## amorphous InGaZnO_x (In/Ga/Zn molar ratio 3/2/1), In atom (bonded to 6 O at 2.12 to 2.56 Å), melt-quench model no. 1, without defects
HSE06 on r²SCAN geometries results
remark: such values missed their lab check, which had only other elements; a learned potential made the glass; the sign means little, as η is near 1
¹¹⁵In quadrupolar coupling constant C_Q: 152 MHz